Calculated properties

MgZn5S6 (P3m1, No. 156); r²SCAN; static permittivity: 8.2
CdS (cadmium sulphide) (R3m, No. 160); GGA-PBEsol (remark: doubtful); static permittivity: 9.7 [observed: CdS (wurtzite, zincblende): static permittivity = 8.9 (300 K)]